DFT results

crystal; space group; theory; result
ScTaB4; No. 191; LDA (VWN); mean density of states in a window of roughly ±0.2 eV centred on EF 0.152 states/eV per atom
indium(II) selenide; No. 139; rev-vdW-DF2; "mean density of states in a window of roughly ±0.2 eV centred on EF 0.180 states/eV per atom; mean carrier speed at the Fermi energy 4.907 10⁵ m/s; energy relative to the R3m phase 26.92 meV per atom"